Simulation summary

With DFT (PBE), we obtain for MgNiP in Pnma a formation energy of -0.61 eV per atom.
Calculations on the rubidium thallium niobium oxide RbTl₂NbO₄ in Imm2 with r2SCAN+rVV10 yield a formation energy of -1.93 eV per atom.
With r2SCAN+rVV10, we obtain for PdRb₄C₁₆Br₆ in Cm a formation energy of -0.61 eV per atom.
With r2SCAN+rVV10, we obtain for Fr2TaOF5 in I4mm a formation energy of -3.32 eV per atom.
Calculations on CsEuF3 in Pm-3m with DFT (PBE) yield a formation energy of -3.31 eV per atom.
With DFT (PBE), we obtain for the tantalum niobium oxide TaNbO₅ in P1̄ a formation energy of -2.73 eV per atom.
Calculations on Pr₅C₂Cl₉ in P1̄ with r2SCAN+rVV10 yield a formation energy of -2.23 eV per atom.
With hybrid DFT (HSE06), we obtain for the strontium hafnium tantalum oxide Sr₂Hf₂Ta₂O₁₁ in C2/c a formation energy of -3.30 eV per atom.
Calculations on the uranium nitride U₉N₈ in C2/m with DFT (r2SCAN) yield a formation energy of -1.38 eV per atom.
With r2SCAN+rVV10, we obtain for the lithium copper gallium telluride LiCuGa₂Te₄ in I4̄2m a formation energy of -0.49 eV per atom.
Calculations on the iron palladium oxide FePd₂O₆ in P3 with r2SCAN+U yield a formation energy of -0.72 eV per atom.
With DFT (r2SCAN), we obtain for the calcium carbide CaC₂ in Immm a formation energy of -0.14 eV per atom. Measurements on CaC2 (α) find a formation enthalpy of -62.8 kJ/mol, or -0.217 eV/atom (298 K).
With r2SCAN+U, we obtain for the strontium cobalt oxide Sr₃Co₂O₅ in C2/m a formation energy of -2.27 eV per atom.
With r2SCAN+rVV10, we obtain for Ta2RhIrSn2 in I-42d a formation energy of -0.57 eV per atom.
Calculations on LiV4O8 in P1 with r2SCAN+U yield a formation energy of -2.41 eV per atom.
Calculations on Al₂MgSi₂C₄ in P3̄m1 with DFT (r2SCAN) yield a formation energy of -0.14 eV per atom.
Calculations on the cesium technetium hydride CsTcH₈ in C2/m with DFT (r2SCAN) yield a formation energy of -0.12 eV per atom.
With DFT (r2SCAN), we obtain for Na5U3O12 in R-3 (no spin) a formation energy of -2.73 eV per atom.
Calculations on CsAlI4 in P21/c with hybrid DFT (HSE06) yield a formation energy of -1.19 eV per atom.
Calculations on the zinc indium chloride ZnIn₂Cl₄ in P2₁ with DFT (PBE) yield a formation energy of -1.03 eV per atom.
Calculations on the strontium vanadium molybdenum oxide Sr₂VMoO₆ in Fm3̄m with hybrid DFT (HSE06) yield a formation energy of -2.70 eV per atom.
With DFT (PBE), we obtain for the Mg-Pd-Bi compound Mg₅Pd₃Bi in P6₃/mcm a formation energy of -0.41 eV per atom.
Calculations on the manganese titanium oxide MnTiO₄ in Cmmm with r2SCAN+U yield a formation energy of -2.56 eV per atom.
Calculations on RbNb3O6 in P-62m with DFT (PBE) yield a formation energy of -2.39 eV per atom.